Within DFT-PBEsol, AgNiP [P4/nmm] is found to have a theoretical band gap of 0.00 eV.
Within LDA (VWN), Ba₂AuCu [Fm3̄m] is found to have a theoretical band gap of 0.00 eV.